MgMo$_{2}$O$_{4}$ (space group Fd$\bar{3}$m, No. 227), transition: Néel by r2SCAN+U fit to orders -> Néel temperature in the mean-field approximation from a fit to the energies of magnetic configurations 424 K, θ$_{CW}$ (fit to energies of magnetic configurations) -1265 K